SrPd2Ge2 (space group P4/nmm)
functional: DFT-r2SCAN
number of 4d electrons per palladium atom in filled states: 9.3
Pd 4d-band center vs. EF (occupied states): -3.52 eV
number of 4s electrons per germanium atom in filled states: 1.5
Ge 4s-band center vs. EF (occupied states): -8.64 eV
number of 4p electrons per germanium atom in filled states: 3.0
Ge 4p-band center vs. EF (occupied states): -3.00 eV

PdRuHf2Sb2 (space group I-42d, no. 122)
functional: DFT-HSE06
computed band-gap energy: 1.13 eV

C10H14ClMnN5O5 (space group P-1)
functional: r2SCAN+rVV10
elastic stiffness constant C44: 11.7 GPa
elastic stiffness constant C55: 6.4 GPa
elastic stiffness constant C66: 6.0 GPa
elastic stiffness constant C14: 0.5 GPa
elastic stiffness constant C15: -2.0 GPa
elastic stiffness constant C16: -0.9 GPa

Al2SbSe4 (space group P4/nnc, no. 126)
functional: r2SCAN+rVV10 shifted to the HSE06 gap
direct optical absorption onset E_onset at 1 μm⁻¹: 2.76 eV
computed absorption onset relative to the band gap: 0.07 eV
direct optical absorption onset E_onset at 10 μm⁻¹: 2.84 eV
coefficient of direct absorption for 589 nm light: 0.00 per μm
ideal solar cell efficiency for a 0.5 μm thick absorber with direct absorption only: 7.5 %